First-principles data

compound, symmetry, case, functional, remark, result
"indium gallium oxide (amorphous, 2 In per 1 Ga)", -, "Ga atom (bonded to 4 O; 3.79 Å from the defect) at interstitial H (charge -1; as a hydroxyl; nearest metals Ga at 2.4 Å, In at 2.7 Å, In at 2.8 Å, In at 2.8 Å and In at 3.2 Å)", LAK on r2SCAN geometries, "such values missed their lab check; a learned potential made the glass; it may ionize in a larger cell; metals trap two of the electrons, and in HSE06 such forms are almost never as stable as charge +1", quadrupole coupling C_Q of ⁷¹Ga 18.1 MHz
elementary step CCHCHCCCHO* + O* → CCHCHCCCO* + OH* on Mo(111), -, -, rev-vdW-DF2, this method missed its lab check, activation barrier from the separately adsorbed reactants 1.35 eV
MoSi2, -, "step along [1-11] on the (110) surface, C11b structure, unreconstructed, one layer high, from the vicinal (3 2 -1) surface with terraces 9.8 Å wide, lowest-energy edge termination in PBEsol at midway chemical potentials, whose least coordinated atom is Si with 5 neighbours, stoichiometric, for the Mo atom with 9 neighbours within 3.13 Å", PBEsol, -, outward displacement from the bulk site (normal to the vicinal surface) -0.01 Å; mean change in its bond lengths from the bulk -0.3 %; centre of its occupied d states (relative to the Fermi level) -2.61 eV
reaction Nb(SH)5(g) + e⁻ → Nb(SH)4(g) + SH⁺(g) + 2e⁻, -, -, r2SCAN-D4//ωB97X-D3(BJ), not checked against measurements, thermochemical threshold energy at 0 K 12.43 eV
Al vacancy on Al/Nb-terminated D022 Al3Nb(112), -, without surface reconstruction, r2SCAN, this method missed its lab check on pure metals' adatoms; its lowest form is Nb vacancy plus Nb on Al's site; uses lower magnetic states in which it wasn't relaxed, "migration barrier (along [11-1]) 1.73 eV; activation energy of diffusion, formation plus migration (along [11-1], stoichiometric crystal at 300 °C) 3.26 eV; migration barrier counted from the lowest metastable state on its path (along [11-1]) 1.27 eV; migration barrier (across [11-1]) 1.29 eV; activation energy of diffusion, formation plus migration (across [11-1], stoichiometric crystal at 300 °C) 2.81 eV; migration barrier counted from the lowest metastable state on its path (across [11-1]) 0.83 eV"
clean TiN(100), -, "O atom (bonded to N, and to Ti of the surface) of intact adsorbed N2O, coverage 0.86 × 10¹⁴ cm⁻²", r2SCAN ΔSCF on r2SCAN+rVV10 geometries, "not checked against measurements; at best metastable, as a reacted form is lower", "core-level O 1s binding-energy shift (relative to O bonded to N in gaseous N2O, after adding the adsorbate-free surface's work function) -7.59 eV; initial-state part of the O 1s shift (relative to O bonded to N in gaseous N2O, after adding the adsorbate-free surface's work function) -3.24 eV; final-state (screening) part of the O 1s shift (relative to O bonded to N in gaseous N2O, after adding the adsorbate-free surface's work function) -4.35 eV"
Ge(100)-(2×1):H with one H per dimer atom, -, "etch step (*Ge)2(*GeH)GeH + H(g) → (*Ge)2GeH2 + *GeH• (H• breaking the Ge-Ge dimer bond), 1.28 nm² surface cell", rev-vdW-DF2//r2SCAN+rVV10, not checked against measurements, reaction energy (from the separated reactants to the product) -1.40 eV
pentatitanium trisilicide, P63/mcm, titanium self-interstitial, r2SCAN, not checked against measurements; its lowest form is Ti on Si's site plus Si interstitial; a lower path may exist; uses lower magnetic states in which it wasn't relaxed, migration volume (in the basal plane) 2.9 Å³; Vineyard attempt frequency (in the basal plane) 31 THz; magnitude of the saddle's imaginary frequency (in the basal plane) 1.3 THz
4H-SiC, P63mc, "interstitial B, 4H polytype, charge +2, spin 1/2, about C3v symmetry, nucleus: C with 4 Si at 1.87 to 1.89 Å, 2.92 Å from the atom with the most spin, mean of 3 alike", DD-PBE0 on HSE06 geometries, -, isotropic ¹³C hyperfine coupling a 5.21 MHz; axial ¹³C hyperfine coupling b (A∥ = a + 2b) 1.39 MHz; net spin on the atom (in its Voronoi cell) 0.013 electrons
the gas-phase dissociation RhBr(CO)2 → RhBr(CO) + CO, -, -, r2SCAN-D4//ωB97X-D3(BJ), not checked against measurements, bond dissociation energy at 0 K 2.24 eV
reaction dmap* → CH3N(CH3)CH2C(CH3)O* + H* on Ni(111), -, dmap: 1-dimethylamino-2-propoxide, RPBE//rev-vdW-DF2, not checked against measurements, reaction energy (each species adsorbed separately) 0.39 eV
"indium gallium oxide (amorphous, 3 In per 1 Ga)", -, "O atom (of a hydroxyl; neighbours In at 2.25 Å (which has 6 O), Ga at 2.28 Å (5 O), In at 2.29 Å (4 O); H at 1.003 Å; 1.0 Å from the defect) at interstitial H (charge -1; as a hydroxyl; nearest metals In at 2.6 Å, In at 2.6 Å, In at 2.7 Å, Ga at 2.8 Å and Ga at 2.9 Å)", HSE06 ΔSCF on r2SCAN geometries, "a learned potential made the glass; it may ionize in a larger cell; metals trap two of the electrons, and in HSE06 such forms are almost never as stable as charge +1; without the cell's charged background, about 0.2 eV higher per unit of positive charge", core-level O 1s binding-energy shift (relative to its element's mean in the defect-free film) 0.78 eV
gaseous HfF3(NMe2), -, name: (dimethylamido)trifluorohafnium, ωB97M-V//ωB97X-D3(BJ), -, Hf 5d share of the extra electron's orbital in the relaxed anion 44 %; Hf 6s share of the extra electron's orbital in the relaxed anion 39 %; share of the extra electron's orbital in the relaxed anion that lies outside the free atoms' occupied shells 10 %; root-mean-square radius of the extra electron's orbital in the relaxed anion 1.9 Å
"hydroxylated (101) surface of α-cristobalite SiO2, 4.9 OH nm⁻², all single silanols", -, "reaction O-SiMe2(NMe2)* + H2O → O-SiMe(NMe2)(OH)* + CH4 (co-reactant's ligand exchange; following O-H* + SiMe2(NMe2)2 → O-SiMe2(NMe2)* + HNMe2; the grafted Si is bonded to one O of the surface), 1.63 nm² surface cell", transition-state theory on ωB97M-V//r2SCAN+rVV10, r2SCAN+rVV10 missed its lab check on barriers; a higher saddle may lie on the way, "log10 of the rate of crossing the barrier in s⁻¹ (from the gas at 1 Torr, per free site, 100 °C) -21.7; log10 of the rate of crossing the barrier in s⁻¹ (from the gas at 1 Torr, per free site, 200 °C) -16.7; log10 of the rate of crossing the barrier in s⁻¹ (from the gas at 1 Torr, per free site, 300 °C) -13.5; log10 of the rate of crossing the barrier in s⁻¹ (from the gas at 1 Torr, per free site, 400 °C) -11.2; log10 of the rate constant of crossing the barrier in s⁻¹ (from the adsorbed state, 100 °C) -19.2; log10 of the rate constant of crossing the barrier in s⁻¹ (from the adsorbed state, 200 °C) -12.5"
amorphous phase of In-Ga-Zn-O with 1:4:1 cation stoichiometry, -, "O atom (bonded to 1 In, 1 Ga and 1 Zn; 2.74 Å from the defect) at an O vacancy (charge +2; the missing O was bonded to 1 In and 2 Ga; nearest metals Ga at 2.6 Å, In at 2.7 Å, Ga at 3.1 Å, Ga at 3.3 Å and Zn at 3.4 Å)", LAK on r2SCAN geometries, "such values missed their lab check; a learned potential made the glass; includes a lasting rearrangement of the glass; the sign means little, as η is near 1", quadrupole coupling C_Q of ¹⁷O -4.21 MHz
H interstitial at the asymmetric Σ75 (3 -4 0)/(2 -11 10) grain boundary in fcc Cu (misorientation 52.2°), -, "number 1 of 151 candidate sites, most stable first, ranked by a machine-learned force field, solute areal density 1.04 nm⁻²", LAK + Landauer transport, the same calculation in r2SCAN missed its lab check on pure metals' clean boundaries; may depend on the cell's size; may not be converged, specific resistance added to the clean boundary's 0.013 fΩ m²; specific resistance 0.215 fΩ m²; mean electron reflection probability 20.1 %; Landauer conductance per area 0.9322 ×10¹⁵ S/m²
(10-14) MgCl2, -, "reaction Mg(CO)* + CO(g) → Mg(CO)2* at a top Mg atom (originally bonded to 5 Cl), 1.56 nm² surface cell", ωB97M-V//r2SCAN+rVV10, not checked against measurements; a state may be metastable, reaction energy of the ligand's uptake 0.47 eV
amorphous In-Ga-Zn oxide (In:Ga:Zn = 10:1:1), -, "O atom (neighbours Ga at 1.87 Å (which has 4 O), In at 2.09 Å (5 O), In at 2.10 Å (4 O); 2.35 Å from the defect) at an O vacancy (charge 0; the missing O was bonded to 3 In; nearest metals In at 1.7 Å, In at 2.1 Å, In at 2.1 Å, In at 3.1 Å and In at 3.6 Å)", r2SCAN, such values missed their lab check; a learned potential made the glass, quadrupole coupling C_Q of ¹⁷O 4.30 MHz; field-gradient asymmetry η 0.06
In2O3 (Ia-3) with Nb on 6.25% of the In sites (1.9×10²¹ cm⁻³), -, "periodic array of neutral dopants, site beside 6 O, at the undoped r2SCAN lattice, site symmetry 2, no spin-orbit coupling", LAK on r2SCAN geometries, "the same calculation in HSE06 missed its lab check; another form is close in energy, and other methods may prefer it; the Fermi level is uncertain", Fermi level above the valence band edge 3.636 eV; rise of the absorption edge 1.738 eV
gas-phase dissociation RuCp(dmpd)⁺ → Ru(dmpd) + Cp⁺, -, "dmpd: 2,4-dimethylpentadienyl", ωB97M-V//ωB97X-D3(BJ), not checked against measurements, dissociation energy at 0 K 7.04 eV
hydroxylated α-Al2O3(0001) surface with 15.3 bridging OH groups per nm², -, "Cl atom (in Cl3Si; bonded to Si; accepting an H bond from O; one of 3 alike) of the adsorbed product of the step O-H* + SiCl4 → O-SiCl3* + HCl, coverage 0.73 × 10¹⁴ cm⁻²", PBEsol ΔSCF on r2SCAN+rVV10 geometries, not checked against measurements; the product may have lower forms, core-level Cl 2p3/2 binding-energy shift (relative to Cl bonded to Si in gaseous SiCl4) -2.09 eV
O-vacancy defect near the interface of an amorphous HfO2 film on amorphous InGa3Zn2O8, -, "0.7 Å into the amorphous InGa3Zn2O8 from interface 1, total charge 0, reaction: the O vacancy + H2 → 2 H on its cations", RPBE, "one path at one site in one model; an end point may not be fully relaxed; more than one step, with one saddle converged; not checked against measurements", energy of the transition state relative to the neutral site alone and H2 in the gas 2.13 eV
LiSnS2, R-3m, cell and coordinates from the r²SCAN meta-GGA, HSE06 + Boltzmann transport with a constant mean free path, the same calculation in r2SCAN missed its lab check; the lattice has imaginary phonons at 295 K in one or more functionals; the mean Hall coefficient's sign depends on the scattering that is assumed, ordinary weak-field Hall coefficient at 295 K (negative if electron-like) (field along a) 1.78 ×10⁻¹⁰ m³/C; ordinary weak-field Hall coefficient at 295 K (negative if electron-like) (field along c) -2.99 ×10⁻¹⁰ m³/C; ordinary weak-field Hall coefficient at 295 K (negative if electron-like) (averaged over directions) 0.193 ×10⁻¹⁰ m³/C
disilicon dinitride oxide, Cmc21, "phosphorus-for-silicon substitution neighboring a fluorine-for-oxygen substitution, charge -2, atom: P with 2 N at 1.78 to 1.81 Å and 1 Si at 2.25 Å, part of the defect", r2SCAN ΔSCF, "such values missed their lab check, which had only other elements", core-level P 2p binding-energy shift (relative to P on Si's site at charge +1) -7.36 eV; initial-state part of the P 2p shift (relative to P on Si's site at charge +1) -6.96 eV; final-state (screening) part of the P 2p shift (relative to P on Si's site at charge +1) -0.40 eV
O vacancy in amorphous In–Ga–Zn–O with a cation ratio In:Ga:Zn of 4:1:1, -, independent structural model 2 with 174 atoms, HISS + transition-state theory with r2SCAN prefactors, a learned potential made the glass; not checked against measurements; corrected for the glass's own relaxation, "activation energy of the defect's diffusivity (charge +2, 100 to 400 °C) 1.60 eV; log10 of the diffusivity's Arrhenius prefactor in cm²/s (charge +2, 100 to 400 °C) -1.2"
ScOsGe, P-62m, r2SCAN structure, PBEsol + Boltzmann transport with a constant relaxation time, "the same calculation in r2SCAN missed its lab check on Hall coefficients for a constant mean free path; a component's sign depends on the scattering that is assumed; may not be converged; so anisotropic that a polycrystal's value can lie far from the mean; numerically unsure, as it hardly conducts in one direction", ordinary weak-field Hall coefficient at 295 K (negative if electron-like) (field along a) 8.66 ×10⁻¹⁰ m³/C; ordinary weak-field Hall coefficient at 295 K (negative if electron-like) (field along c) 46.8 ×10⁻¹⁰ m³/C; ordinary weak-field Hall coefficient at 295 K (negative if electron-like) (averaged over directions) 21.4 ×10⁻¹⁰ m³/C
Ru(0001) clean surface, -, "reaction Hf(NMe2)4 → Hf(NMe2)3* + NMe2* (dissociative adsorption), 1.01 nm² surface cell", r2SCAN+rVV10, this method missed its lab check on barriers; crowded by its periodic images, activation barrier (from the adsorbed state) 0.69 eV; transition-state energy (relative to the separated reactants) -3.31 eV; reverse barrier 0.10 eV; overall barrier (largest rise from any state to a later one) 0.69 eV
amorphous Na2Si2O5, -, "reaction Si-O + H2O → Si-OH + H-O of one molecule with one Si-O bond, at one 1.67 Å bond picked for a low product, with the attacked Si bonded to 4 O, and the leaving O to 2 Si and 1 Na at angles of 92° and 150° to the bond", transition-state theory on r2SCAN+rVV10, "not checked against measurements; a learned potential made the glass; other bonds change too; may be several orders of magnitude too high; the search is unsure in glasses with a metal; includes the molecule's move from another atom, where it may react more easily; rough, as the saddle's unstable mode wasn't resolved; no tunnelling or back reaction", "log10 of the rate constant in s⁻¹ (once the molecule is beside the bond, 25 °C) 0.1"
W at the Ru(0001)/TiN(111) coincidence interface with Ti-terminated TiN, -, "1 solute per 1.01 nm², 16:13 surface unit cell match, twist angle 13.9°, TiN strain 0.3% and 0.3%", PBEsol, "the same calculation in r2SCAN missed its lab check; an idealized interface, with no sites tried inside the TiN; the conductor would break within itself first", Rice-Wang change in the work of separation per solute atom (negative if embrittling) (solute on the Ru fracture surface) -0.28 eV
F-43m InP containing 3.1×10²⁰ cm⁻³ of C_P defects (1.56% of P sites), -, "regular array of uncharged dopant atoms, r2SCAN+rVV10-optimized cell of the undoped host, spin-orbit effects omitted", r2SCAN, not checked against measurements, Fermi level below the valence band edge (undoped host with as many holes in jellium) 0.112 eV
silicon, -, "indium substitutional neighboring an aluminum substitutional, charge -1, spin 1/2, about C3v symmetry, nucleus: Si with 3 Si at 2.34 to 2.35 Å and 1 Al at 2.39 Å, 2.39 Å from the atom with the most spin, mean of 3 alike", PBEsol on HSE06 geometries, the isotropic part lacks core polarization, isotropic ²⁹Si hyperfine coupling a -4.67 MHz; axial ²⁹Si hyperfine coupling b (A∥ = a + 2b) -2.51 MHz
InGaZnO4 in a low-density amorphous state at 5.53 g/cm³, -, "Ga atom (bonded to 4 O; 3.70 Å from the defect) at an O vacancy holding one H (charge -1; as H on metal; the missing O was bonded to 2 In and 1 Zn; nearest metals Zn at 1.7 Å, In at 1.7 Å, In at 2.3 Å, Zn at 3.2 Å and In at 3.3 Å)", HSE06 on r2SCAN geometries, "such values missed their lab check; a learned potential made the glass; metals trap two of the electrons, and in HSE06 such forms are almost never as stable as charge +1", quadrupole coupling C_Q of ⁷¹Ga -18.5 MHz